Calculated properties

MgZr3Te6 (space group R-3); DFT (r2SCAN); V/N: 29.4 A^3/atom